DFT results

BaZnGeSe4 [Ama2, orthorhombic] | r2SCAN+rVV10 | hole mass (along b) 0.98 m_e | hole mass (along a) 1.1 m_e | hole mass (along c) 1.2 m_e
HfIrZn [Cmcm, orthorhombic] | DFT-r2SCAN | resistivity times mean free path along worst axis 25.9 ×10⁻¹⁶ Ω m²
KEuHgSb [F-43m, cubic] | DFT-HSE06 | theoretical least direct gap 1.37 eV
BaCaBe2(BO3)2F2 [P-3c1] | r2SCAN shifted to the HSE06 gap | refractive index at 589 nm (across c) 1.66 | refractive index at 589 nm (along c) 1.63
Bi2MnTiO6 [Pm, monoclinic] | r2SCAN+U | mean spins with what they induce (Mn) 5 μB
NaHoPd6O8 [Pm-3] | DFT-r2SCAN | absorption of a small sphere in water (400 to 700 nm) 17 μm²/μm³ | absorption of a small sphere in water (700 to 1350 nm) 4.9 μm²/μm³
Y4Si2C [C2/m] | DFT-r2SCAN | log moment slope with log volume -0.31 | hydrostatic bulk modulus 75.6 GPa
Sc3Pd2CuAl3 [P-62m, hexagonal] | DFT-r2SCAN | electrons per atom (filled shells, Al 3p) 2.5 | band centre from the Fermi level (filled shells, Al 3p) -2.67 eV